formula & space group & case & method & remark & result \\
\hline
a-In–Ga–Zn–O with cation ratio In:Ga:Zn = 2:1:2 & - & O atom (bonded to 2 In and 1 Zn; 2.92 Å from the defect) at interstitial H (charge -1; as H on metal; nearest metals In at 1.9 Å, In at 2.0 Å, Zn at 3.1 Å, Zn at 3.3 Å and Zn at 3.5 Å) & r2SCAN & such values missed their lab check; a learned potential made the glass; usually not the lowest form at this charge; includes a lasting rearrangement of the glass & C_Q(¹⁷O) 3.80 MHz; quadrupolar asymmetry parameter ηQ 0.76 \\
dissociation of adsorbed HCN into adsorbed CH and N on F-precovered Ru(0001) (7.9 F atoms per nm²) & - & 1.02 nm² cell & RPBE//rev-vdW-DF2 & the layer rearranges into a higher form than its reference, and a lower one may exist; the barrier may be too low, as DFT didn't follow the whole path & barrier height from the adsorbed reactant to the transition state 0.91 eV; activation energy of the reverse reaction from the separately adsorbed products 2.18 eV; change in apparent activation energy relative to the clean surface, both measured from the gas phase 1.22 eV \\
β-Si3N4 & P6_3/m & oxygen interstitial (O(i)), charge -1, spin 1/2, about Cs symmetry, nucleus: N with 3 Si at 1.73 to 1.74 Å, 2.94 Å from the atom with the most spin, mean of 2 alike & r²SCAN on HSE06 geometries & this charge is never the stable one; in a test radical the isotropic part was over 25% off the all-electron value & ¹⁴N Fermi contact hyperfine constant -1.09 MHz; ¹⁴N anisotropic hyperfine constant b (A∥ = a + 2b) 0.18 MHz \\
amorphous As2Se3 network & - & reaction As-As + H2O → As-OH + H-As of one molecule with one As-As bond, at one 2.52 Å bond picked for a low transition state, with the attacked As bonded to 2 Se and 1 As, and the leaving As to 2 Se and 1 As at angles of 86° and 96° to the bond & r²SCAN+rVV10 & barely checked against measurements; a learned potential made the glass; other bonds change too; probably about 0.2 eV too low, to judge by coupled cluster on molecules; the highest of 2 saddles; includes a lasting rearrangement of the glass & barrier height ΔE‡ relative to the infinitely separated molecule and glass 1.20 eV \\